Calculated properties

At the r2SCAN meta-GGA level, BaSr3Au4Pb4 in C2/m shows an average nearest-neighbor distance at the 3-coordinate Pb site of 2.873 Å.